Computed values

formula & case & theory & remark & local magnetic moment on the W atom in charge state +4, within its PAW sphere [Bohr magnetons] & local magnetic moment on the W atom in charge state +3, within its PAW sphere [Bohr magnetons] & local magnetic moment on the W atom in charge state +2, within its PAW sphere [Bohr magnetons] \\
\hline
ferroelectric lithium tantalate & W$_\text{i}$ defect & r²SCAN & the spin is unsure; a lower state may be missing; the guest may have taken a host atom's site & 1.56 & 2.21 & 1.56 \\